{"formula": "WMoRu3Ir3", "sg": "Amm2", "xc": "DFT (LDA)", "computed E_g [eV]": 0.00}